Compound	Symmetry	Method	Remark	Result	experimental value
strontium gold antimonide SrAuSb	P6_3/mmc	HSE06, intrinsic part, bands filled at 300 K	-	spin Hall conductivity (HSE06) 116 ħ/e S/cm; HSE06 spin Hall conductivity with spin polarization parallel to the spin current 158 ħ/e S/cm	-
sodium hydrosulfide	P6_3mc	DD-RSH-CAM	-	theoretical band gap 6.41 eV	-
Sr3Pd3GeP2	P-6m2	r²SCAN+rVV10	-	density 5.87 g/cm^3; ΔE vs. competing phases 26 meV atom⁻¹; atomisation energy per atom 4.35 eV per atom; Fermi-level density of states 0.48 per eV per atom	-
Ti2PbC MAX phase	-	DFT-r2SCAN	-	phonon contribution to the resistivity at T = 300 K along the best-conducting axis 14.77 uOhm cm; maximum-to-minimum directional resistivity ratio 3.87; phonon-limited resistivity at 77 K from the Ziman formula (r2SCAN) 2.22 uOhm cm; temperature coefficient of the phonon-limited resistivity at 300 K in r2SCAN 0.41 % per K; Drude mean free time of electrons at 300 K from the r2SCAN functional 12.4 fs; r2SCAN plasma frequency 4.49 eV	-
K2Na(BF4)3	P2_13	r²SCAN, of the electrons alone, at long wavelengths	-	birefringence 0.000; index of refraction (n) 1.287	-
Cs4Pd3Se2Br6	C2/m	r²SCAN+rVV10	-	formation energy -1.20 eV per atom	-
titanium niobium boride TiNbB4	Immm	DFT-r2SCAN	-	density 5.73 g/cm^3; ΔE vs. competing phases -5 meV atom⁻¹; atomisation energy per atom 6.91 eV per atom; Fermi-level density of states 0.23 per eV per atom	-
RbTaB2O6	Pmn2_1	DFT-r2SCAN	without LO-TO splitting	highest phonon wavenumber at q = 0 (without LO–TO splitting) 1529 cm⁻¹	-
lithium zinc beryllium nitride Li4Zn3BeN4	P-43m	DFT-HSE06	-	theoretical E_g^dir 2.84 eV; density 4.52 g/cm^3; ΔE vs. competing phases 72 meV atom⁻¹	-
sodium lithium oxide NaLiO2	P6_3/mmc	DFT-r2SCAN	-	density 2.54 g/cm^3; ΔE vs. competing phases -30 meV atom⁻¹	-
β-niobium oxyphosphate	P2_1/c	DFT-r2SCAN	-	magnetic moment 0.00 Bohr magnetons per atom	-
sodium iridium lead hydride NaIrPbH6	P4/nmm	DD-r²SCANH with spin-orbit coupling	-	theoretical band gap 2.76 eV	-
Hg3ZrS2Cl6	P2_1/c	DFT-r2SCAN	-	conduction-band effective mass 1.32 m0	-
Rb2ZnGeO4	Cmc2_1	DFT-r2SCAN	-	formation energy -1.84 eV per atom	-
Ge2Se3Cl2	Cm	the Bethe-Salpeter equation (on r²SCAN's bands)	-	energy offset ΔE of the lowest optically bright exciton from the lowest singlet state 0.000 meV	-
SrCd(SeCN)4	P-1	DFT-r2SCAN	-	magnetic moment 0.00 Bohr magnetons per atom	-
lithium magnesium palladium germanide Li5Mg3Pd5Ge5	R3m	r²SCAN, for the best-conducting or the mean polarisation	-	ħω_p of the lowest plasmon (most conductive polarisation or polarisation average) 2.76 eV	-
TaI2ClF6	C2/c	DFT-HSE06	-	theoretical band gap 2.10 eV	-
potassium silver scandium oxide KAgSc2O4	P-3m1	DFT-HSE06	-	theoretical E_g^dir 4.38 eV	-
TlAsTe2	P21	DFT-HSE06	-	theoretical band gap 0.47 eV	TlAsTe2 (amorphous): optical gap 0.62 eV (300 K)
cubic strontium titanate	Pm-3m	an independent-particle absorption spectrum (r²SCAN, shifted to HSE06's gap)	-	optical birefringence at 589 nm 0.000; optical constant n at 589 nm 2.32; theoretical absorption onset relative to the band gap 0.39 eV	refractive index 2.409 (single crystal, at 589 nm); SrTiO3 (phase not stated): size of the birefringence 0.0024 (single crystal, fully 18O-substituted, approximate low-temperature maximum, under 1.40 kV/cm along [110], rotating analyzer)
Mg3B2C4N4	C2/m	r²SCAN+rVV10	-	magnetic moment 0.00 Bohr magnetons per atom	-
rock-salt lutetium monotelluride	-	r²SCAN+rVV10	-	density 9.35 g/cm^3; ΔE vs. competing phases 62 meV atom⁻¹; atomisation energy per atom 4.81 eV per atom; Fermi-level density of states 0.53 per eV per atom	-
vanadium dioxyfluoride	Cc	DFT-HSE06	-	theoretical E_g^dir 2.97 eV	-